gaseous Si(NSi2H6), name: (disilylamido)silicon
functional: binary-encounter-Bethe (BEB) theory on G0W0 levels//ωB97X-D3(BJ)
remark: not checked against measurements
total electron-impact ionization cross section at 8 eV: 0.270 Å²
total electron-impact ionization cross section at 10 eV: 0.759 Å²
total electron-impact ionization cross section at 12 eV: 1.47 Å²
total electron-impact ionization cross section at 15 eV: 3.48 Å²
total electron-impact ionization cross section at 20 eV: 7.16 Å²
total electron-impact ionization cross section at 30 eV: 11.8 Å²

gaseous TaBr2, name: tantalum dibromide
functional: binary-encounter-Bethe (BEB) theory on Hartree-Fock orbitals with an ωB97M-V threshold
remark: not checked against measurements; a ground state's spin is unsure
total electron-impact ionization cross section at 8 eV: 0.0163 Å²
total electron-impact ionization cross section at 10 eV: 0.459 Å²
total electron-impact ionization cross section at 12 eV: 1.11 Å²
total electron-impact ionization cross section at 15 eV: 3.58 Å²

gaseous Hf(NMe2)2(OH)2, name: bis(dimethylamido)dihydroxohafnium
functional: binary-encounter-Bethe (BEB) theory on G0W0 levels//ωB97X-D3(BJ)
remark: not checked against measurements
total electron-impact ionization cross section at 8 eV: 0.0189 Å²
total electron-impact ionization cross section at 10 eV: 0.683 Å²
total electron-impact ionization cross section at 12 eV: 1.64 Å²
total electron-impact ionization cross section at 15 eV: 4.34 Å²
total electron-impact ionization cross section at 20 eV: 10.1 Å²
total electron-impact ionization cross section at 30 eV: 18.3 Å²

gaseous Ir(acac)(chd), name: (acetylacetonato)(1,3-cyclohexadiene)iridium
functional: binary-encounter-Bethe (BEB) theory on G0W0 levels//ωB97X-D3(BJ)
remark: not checked against measurements
total electron-impact ionization cross section at 8 eV: 0.312 Å²
total electron-impact ionization cross section at 10 eV: 1.97 Å²
total electron-impact ionization cross section at 12 eV: 4.12 Å²
total electron-impact ionization cross section at 15 eV: 8.53 Å²
total electron-impact ionization cross section at 20 eV: 17.1 Å²
total electron-impact ionization cross section at 30 eV: 29.2 Å²

gaseous RhCp(C2H4)2, name: (cyclopentadienyl)bis(ethylene)rhodium
functional: binary-encounter-Bethe (BEB) theory on G0W0 levels//ωB97X-D3(BJ)
remark: not checked against measurements
total electron-impact ionization cross section at 8 eV: 0.157 Å²
total electron-impact ionization cross section at 10 eV: 1.38 Å²
total electron-impact ionization cross section at 12 eV: 3.35 Å²
total electron-impact ionization cross section at 15 eV: 7.06 Å²
total electron-impact ionization cross section at 20 eV: 13.8 Å²
total electron-impact ionization cross section at 30 eV: 23.3 Å²

gaseous LaCp2(SiH3), name: bis(cyclopentadienyl)(silyl)lanthanum
functional: binary-encounter-Bethe (BEB) theory on Hartree-Fock orbitals with an ωB97M-V threshold
remark: not checked against measurements
total electron-impact ionization cross section at 8 eV: 0.268 Å²
total electron-impact ionization cross section at 10 eV: 1.94 Å²
total electron-impact ionization cross section at 12 eV: 4.31 Å²
total electron-impact ionization cross section at 15 eV: 8.07 Å²
total electron-impact ionization cross section at 20 eV: 14.8 Å²
total electron-impact ionization cross section at 30 eV: 24.0 Å²

gaseous Ta(NtBu)H, name: (tert-butylimido)hydridotantalum
functional: binary-encounter-Bethe (BEB) theory on G0W0 levels//ωB97X-D3(BJ)
remark: not checked against measurements; a ground state's spin is unsure; spin-contaminated; lacks the spin-orbit correction
total electron-impact ionization cross section at 8 eV: 0.460 Å²
total electron-impact ionization cross section at 10 eV: 1.31 Å²
total electron-impact ionization cross section at 12 eV: 2.55 Å²
total electron-impact ionization cross section at 15 eV: 5.23 Å²
total electron-impact ionization cross section at 20 eV: 10.0 Å²
total electron-impact ionization cross section at 30 eV: 16.1 Å²

gaseous Cu(Me-amd)2, name: bis(N,N'-dimethylacetamidinato)copper
functional: binary-encounter-Bethe (BEB) theory on Hartree-Fock orbitals with an ωB97M-V threshold
remark: not checked against measurements
total electron-impact ionization cross section at 8 eV: 0.239 Å²
total electron-impact ionization cross section at 10 eV: 1.04 Å²
total electron-impact ionization cross section at 12 eV: 2.01 Å²
total electron-impact ionization cross section at 15 eV: 4.36 Å²
total electron-impact ionization cross section at 20 eV: 10.4 Å²
total electron-impact ionization cross section at 30 eV: 19.9 Å²

gaseous GaMe(NHMe), name: methyl(methylamido)gallium
functional: binary-encounter-Bethe (BEB) theory on G0W0 levels//ωB97X-D3(BJ)
remark: not checked against measurements
total electron-impact ionization cross section at 8 eV: 0.0765 Å²
total electron-impact ionization cross section at 10 eV: 0.546 Å²
total electron-impact ionization cross section at 12 eV: 1.22 Å²
total electron-impact ionization cross section at 15 eV: 2.48 Å²
total electron-impact ionization cross section at 20 eV: 5.23 Å²
total electron-impact ionization cross section at 30 eV: 8.98 Å²

gaseous HfI(NMe2)2, name: bis(dimethylamido)iodohafnium
functional: binary-encounter-Bethe (BEB) theory on G0W0 levels//ωB97X-D3(BJ)
remark: not checked against measurements
total electron-impact ionization cross section at 8 eV: 0.455 Å²
total electron-impact ionization cross section at 10 eV: 1.52 Å²
total electron-impact ionization cross section at 12 eV: 3.73 Å²
total electron-impact ionization cross section at 15 eV: 7.34 Å²
total electron-impact ionization cross section at 20 eV: 13.6 Å²
total electron-impact ionization cross section at 30 eV: 21.8 Å²

gaseous Zn(OH)(iPr-amd), name: (N,N'-diisopropylacetamidinato)(hydroxo)zinc
functional: binary-encounter-Bethe (BEB) theory on G0W0 levels//ωB97X-D3(BJ)
remark: not checked against measurements
total electron-impact ionization cross section at 8 eV: 0.0169 Å²
total electron-impact ionization cross section at 10 eV: 0.363 Å²
total electron-impact ionization cross section at 12 eV: 1.21 Å²
total electron-impact ionization cross section at 15 eV: 3.98 Å²
total electron-impact ionization cross section at 20 eV: 10.4 Å²
total electron-impact ionization cross section at 30 eV: 20.0 Å²

gaseous Pt(allyl)2, name: bis(allyl)platinum
functional: binary-encounter-Bethe (BEB) theory on G0W0 levels//ωB97X-D3(BJ)
remark: not checked against measurements
total electron-impact ionization cross section at 8 eV: 0.0391 Å²
total electron-impact ionization cross section at 10 eV: 0.995 Å²
total electron-impact ionization cross section at 12 eV: 2.58 Å²
total electron-impact ionization cross section at 15 eV: 5.57 Å²
total electron-impact ionization cross section at 20 eV: 10.9 Å²
total electron-impact ionization cross section at 30 eV: 18.2 Å²

gaseous CoCp(NCMe), name: (acetonitrile)(cyclopentadienyl)cobalt
functional: binary-encounter-Bethe (BEB) theory on G0W0 levels//ωB97X-D3(BJ)
remark: not checked against measurements; a ground state's spin is unsure
total electron-impact ionization cross section at 8 eV: 0.0988 Å²
total electron-impact ionization cross section at 10 eV: 0.827 Å²
total electron-impact ionization cross section at 12 eV: 1.71 Å²
total electron-impact ionization cross section at 15 eV: 3.76 Å²
total electron-impact ionization cross section at 20 eV: 8.10 Å²
total electron-impact ionization cross section at 30 eV: 14.8 Å²

gaseous GeEt3, name: triethylgermanium
functional: binary-encounter-Bethe (BEB) theory on G0W0 levels//ωB97X-D3(BJ)
remark: not checked against measurements
total electron-impact ionization cross section at 8 eV: 0.132 Å²
total electron-impact ionization cross section at 10 eV: 0.564 Å²
total electron-impact ionization cross section at 12 eV: 1.48 Å²
total electron-impact ionization cross section at 15 eV: 3.88 Å²
total electron-impact ionization cross section at 20 eV: 9.20 Å²
total electron-impact ionization cross section at 30 eV: 16.6 Å²

gaseous Ru(CO), name: carbonylruthenium
functional: binary-encounter-Bethe (BEB) theory on G0W0 levels//ωB97X-D3(BJ)
remark: not checked against measurements
total electron-impact ionization cross section at 8 eV: 0.0912 Å²
total electron-impact ionization cross section at 10 eV: 1.02 Å²
total electron-impact ionization cross section at 12 eV: 2.10 Å²
total electron-impact ionization cross section at 15 eV: 3.51 Å²
total electron-impact ionization cross section at 20 eV: 5.75 Å²
total electron-impact ionization cross section at 30 eV: 8.54 Å²

gaseous Rh(MeCp)(C4H6), name: (butadiene)(methylcyclopentadienyl)rhodium
functional: binary-encounter-Bethe (BEB) theory on G0W0 levels//ωB97X-D3(BJ)
remark: not checked against measurements
total electron-impact ionization cross section at 8 eV: 0.201 Å²
total electron-impact ionization cross section at 10 eV: 1.59 Å²
total electron-impact ionization cross section at 12 eV: 3.58 Å²
total electron-impact ionization cross section at 15 eV: 7.42 Å²
total electron-impact ionization cross section at 20 eV: 14.5 Å²
total electron-impact ionization cross section at 30 eV: 24.5 Å²

gaseous Ru(dmpd)2, name: bis(2,4-dimethylpentadienyl)ruthenium
functional: binary-encounter-Bethe (BEB) theory on Hartree-Fock orbitals with an ωB97M-V threshold
remark: not checked against measurements
total electron-impact ionization cross section at 8 eV: 0.165 Å²

gaseous GeMe2(SiH3), name: dimethyl(silyl)germanium
functional: binary-encounter-Bethe (BEB) theory on G0W0 levels//ωB97X-D3(BJ)
remark: not checked against measurements
total electron-impact ionization cross section at 8 eV: 0.0909 Å²
total electron-impact ionization cross section at 10 eV: 0.499 Å²
total electron-impact ionization cross section at 12 eV: 1.32 Å²
total electron-impact ionization cross section at 15 eV: 3.29 Å²
total electron-impact ionization cross section at 20 eV: 7.21 Å²
total electron-impact ionization cross section at 30 eV: 12.2 Å²

gaseous IrCp(CO)(SMe2), name: carbonyl(cyclopentadienyl)(dimethyl sulfide)iridium
functional: binary-encounter-Bethe (BEB) theory on G0W0 levels//ωB97X-D3(BJ)
remark: not checked against measurements
total electron-impact ionization cross section at 8 eV: 0.580 Å²
total electron-impact ionization cross section at 10 eV: 2.22 Å²
total electron-impact ionization cross section at 12 eV: 4.33 Å²
total electron-impact ionization cross section at 15 eV: 7.99 Å²
total electron-impact ionization cross section at 20 eV: 15.2 Å²
total electron-impact ionization cross section at 30 eV: 25.3 Å²

gaseous MoCp(OH)2, name: (cyclopentadienyl)dihydroxomolybdenum
functional: binary-encounter-Bethe (BEB) theory on G0W0 levels//ωB97X-D3(BJ)
remark: not checked against measurements; a ground state's spin is unsure
total electron-impact ionization cross section at 8 eV: 0.560 Å²
total electron-impact ionization cross section at 10 eV: 1.40 Å²
total electron-impact ionization cross section at 12 eV: 2.69 Å²
total electron-impact ionization cross section at 15 eV: 5.26 Å²
total electron-impact ionization cross section at 20 eV: 9.88 Å²
total electron-impact ionization cross section at 30 eV: 16.4 Å²

gaseous Al(dmae), name: (2-dimethylaminoethoxo)aluminium
functional: binary-encounter-Bethe (BEB) theory on G0W0 levels//ωB97X-D3(BJ)
remark: not checked against measurements
total electron-impact ionization cross section at 8 eV: 0.313 Å²
total electron-impact ionization cross section at 10 eV: 1.16 Å²
total electron-impact ionization cross section at 12 eV: 2.28 Å²
total electron-impact ionization cross section at 15 eV: 4.14 Å²
total electron-impact ionization cross section at 20 eV: 8.05 Å²
total electron-impact ionization cross section at 30 eV: 13.7 Å²

gaseous Cu(nacnac)(CNMe), name: (N,N'-dimethyl-2,4-pentanediiminato)(methyl isocyanide)copper
functional: binary-encounter-Bethe (BEB) theory on Hartree-Fock orbitals with an ωB97M-V threshold
remark: not checked against measurements
total electron-impact ionization cross section at 8 eV: 0.694 Å²
total electron-impact ionization cross section at 10 eV: 1.49 Å²
total electron-impact ionization cross section at 12 eV: 2.47 Å²
total electron-impact ionization cross section at 15 eV: 4.58 Å²
total electron-impact ionization cross section at 20 eV: 10.1 Å²
total electron-impact ionization cross section at 30 eV: 19.0 Å²

gaseous AlMe(NH3), name: ammine(methyl)aluminium
functional: binary-encounter-Bethe (BEB) theory on G0W0 levels//ωB97X-D3(BJ)
remark: not checked against measurements
total electron-impact ionization cross section at 8 eV: 0.793 Å²
total electron-impact ionization cross section at 10 eV: 1.85 Å²
total electron-impact ionization cross section at 12 eV: 2.85 Å²
total electron-impact ionization cross section at 15 eV: 4.39 Å²
total electron-impact ionization cross section at 20 eV: 6.73 Å²
total electron-impact ionization cross section at 30 eV: 9.61 Å²

gaseous TaFCl3, name: trichlorofluorotantalum
functional: binary-encounter-Bethe (BEB) theory on G0W0 levels//ωB97X-D3(BJ)
remark: not checked against measurements
total electron-impact ionization cross section at 8 eV: 0.0153 Å²
total electron-impact ionization cross section at 10 eV: 0.213 Å²
total electron-impact ionization cross section at 12 eV: 0.397 Å²
total electron-impact ionization cross section at 15 eV: 1.97 Å²
total electron-impact ionization cross section at 20 eV: 5.70 Å²
total electron-impact ionization cross section at 30 eV: 10.7 Å²

gaseous Mn(CO)4, name: tetracarbonylmanganese
functional: binary-encounter-Bethe (BEB) theory on Hartree-Fock orbitals with an ωB97M-V threshold
remark: not checked against measurements; its ionization threshold is unsure; a ground state's spin is unsure
total electron-impact ionization cross section at 8 eV: 0.163 Å²

gaseous Rh(Me-amd)(C2H4), name: (N,N'-dimethylacetamidinato)(ethylene)rhodium
functional: binary-encounter-Bethe (BEB) theory on G0W0 levels//ωB97X-D3(BJ)
remark: not checked against measurements
total electron-impact ionization cross section at 8 eV: 0.442 Å²
total electron-impact ionization cross section at 10 eV: 1.96 Å²
total electron-impact ionization cross section at 12 eV: 3.82 Å²
total electron-impact ionization cross section at 15 eV: 7.18 Å²
total electron-impact ionization cross section at 20 eV: 13.6 Å²
total electron-impact ionization cross section at 30 eV: 22.5 Å²

gaseous Ru(chd)(CO)2, name: dicarbonyl(1,3-cyclohexadiene)ruthenium
functional: binary-encounter-Bethe (BEB) theory on G0W0 levels//ωB97X-D3(BJ)
remark: not checked against measurements
total electron-impact ionization cross section at 8 eV: 0.00795 Å²
total electron-impact ionization cross section at 10 eV: 0.942 Å²
total electron-impact ionization cross section at 12 eV: 2.35 Å²
total electron-impact ionization cross section at 15 eV: 5.13 Å²
total electron-impact ionization cross section at 20 eV: 11.0 Å²
total electron-impact ionization cross section at 30 eV: 19.6 Å²

gaseous ZrCl2(NEtMe), name: dichloro(ethylmethylamido)zirconium
functional: binary-encounter-Bethe (BEB) theory on G0W0 levels//ωB97X-D3(BJ)
remark: not checked against measurements
total electron-impact ionization cross section at 8 eV: 0.160 Å²
total electron-impact ionization cross section at 10 eV: 0.578 Å²
total electron-impact ionization cross section at 12 eV: 1.31 Å²
total electron-impact ionization cross section at 15 eV: 4.23 Å²
total electron-impact ionization cross section at 20 eV: 9.53 Å²
total electron-impact ionization cross section at 30 eV: 16.7 Å²

gaseous In(allyl)Me, name: (allyl)(methyl)indium
functional: binary-encounter-Bethe (BEB) theory on G0W0 levels//ωB97X-D3(BJ)
remark: not checked against measurements
total electron-impact ionization cross section at 8 eV: 0.213 Å²
total electron-impact ionization cross section at 10 eV: 0.925 Å²
total electron-impact ionization cross section at 12 eV: 1.84 Å²
total electron-impact ionization cross section at 15 eV: 3.78 Å²
total electron-impact ionization cross section at 20 eV: 7.37 Å²
total electron-impact ionization cross section at 30 eV: 12.3 Å²

gaseous BMe(NMe3), name: methyl(trimethylamine)boron
functional: binary-encounter-Bethe (BEB) theory on G0W0 levels//ωB97X-D3(BJ)
remark: not checked against measurements
total electron-impact ionization cross section at 8 eV: 1.18 Å²
total electron-impact ionization cross section at 10 eV: 2.12 Å²
total electron-impact ionization cross section at 12 eV: 2.92 Å²
total electron-impact ionization cross section at 15 eV: 4.41 Å²
total electron-impact ionization cross section at 20 eV: 8.08 Å²
total electron-impact ionization cross section at 30 eV: 13.4 Å²

gaseous Al(Me-amd), name: (N,N'-dimethylacetamidinato)aluminium
functional: binary-encounter-Bethe (BEB) theory on G0W0 levels//ωB97X-D3(BJ)
remark: not checked against measurements
total electron-impact ionization cross section at 8 eV: 0.460 Å²
total electron-impact ionization cross section at 10 eV: 1.62 Å²
total electron-impact ionization cross section at 12 eV: 2.71 Å²
total electron-impact ionization cross section at 15 eV: 4.75 Å²
total electron-impact ionization cross section at 20 eV: 8.86 Å²
total electron-impact ionization cross section at 30 eV: 14.5 Å²

gaseous ZnH(NiPr2), name: (diisopropylamido)hydridozinc
functional: binary-encounter-Bethe (BEB) theory on G0W0 levels//ωB97X-D3(BJ)
remark: not checked against measurements
total electron-impact ionization cross section at 8 eV: 0.0540 Å²
total electron-impact ionization cross section at 10 eV: 0.434 Å²
total electron-impact ionization cross section at 12 eV: 1.01 Å²
total electron-impact ionization cross section at 15 eV: 3.29 Å²
total electron-impact ionization cross section at 20 eV: 8.25 Å²
total electron-impact ionization cross section at 30 eV: 15.5 Å²